formula & space group & method & remark & mixing energy relative to Au$_3$AgZn$_2$ and Au$_3$LiZn$_2$ in the P4/mmm structure [meV/atom] \\
\hline
Au6LiAgZn4 & I4/mmm & LAK & doubtful: it includes the strain energy of another functional's geometry & 5.939 \\